DFT results

ordered Zr₀.₄Ti₀.₆N [Immm]
functional: PBEsol
DOS within ~0.4 eV of E_F: 0.411 states/eV per atom

Ta5WCN5 [Pm], neutral N vacancy (site 1 of 5), 24-atom cell
functional: r2SCAN+SOC
DOS within ~0.4 eV of E_F: 0.223 states/eV per atom

GdCu₂O₄ [I4₁/a], Hᵢ⁰, 28 atoms per supercell
functional: r2SCAN
DOS within ~0.4 eV of E_F: 0.181 states/eV per atom
spin polarization near E_F: 88.45 %
total magnetization of the cell: 33 Bohr magnetons
maximum site-projected spin moment: 6.949 Bohr magnetons

Sn₃TeSe₃ [P2₁/m], V_Se⁰ (4-fold site), 28 atoms per supercell
functional: PBEsol
DOS within ~0.4 eV of E_F: 0.349 states/eV per atom

VNi₂Zn [P4/mmm], Hg_Zn, 1 out of 8
functional: OFR2
DOS within ~0.4 eV of E_F: 0.735 states/eV per atom

PdPtSn [P-62m], Ag_Pt, 1 out of 9
functional: r2SCAN
DOS within ~0.4 eV of E_F: 0.233 states/eV per atom

RhSn2 [I4/mcm], Pd substituting for Rh, 1 in 8
functional: rev-vdW-DF2
DOS within ~0.4 eV of E_F: 0.387 states/eV per atom

Y₄AsP₂Se [P2/m]
functional: PBEsol
DOS within ~0.4 eV of E_F: 0.226 states/eV per atom

V₃Ni₅ [Pbam]
functional: r2SCAN+rVV10
DOS within ~0.4 eV of E_F: 0.971 states/eV per atom

Zr₄IrGa [P4/mcc], V_Ga⁰, 24 atoms per supercell
functional: r2SCAN+SOC
DOS within ~0.4 eV of E_F: 1.122 states/eV per atom

Ti₈C₅O₃ [R-3m], V_Ti⁰ (next to 4 C and 2 O), 32 atoms per supercell
functional: r2SCAN-L
DOS within ~0.4 eV of E_F: 0.330 states/eV per atom

Ni₃In [P6₃/mmc], Pt_Ni, 1 out of 18
functional: vdW-DF-C09
DOS within ~0.4 eV of E_F: 1.190 states/eV per atom
spin polarization near E_F: -17.29 %
maximum site-projected spin moment: 0.187 Bohr magnetons